MgCr2Te4 (I41/amd, #141) by PBEsol -> maximum spin magnetic moment on a single atom 3.089 μ_B
(001) Rb3Mn2Br7 surface (I4/mmm, #139), slab thickness = 13.6 Å by HISS (remark: not the ground state) -> maximum spin magnetic moment on a single atom 4.693 μ_B
Ba2IrCuO6 (I4/m, #87) by HISS (remark: not the ground state) -> maximum spin magnetic moment on a single atom 1.531 μ_B
scheelite-type SrWO4, Lu-on-Sr substitution, 25% Lu doping by r2SCAN+rVV10 (remark: doubtful: differences from other cells or methods may come from unequal k-meshes, smearings or other settings) -> maximum spin magnetic moment on a single atom 0.370 μ_B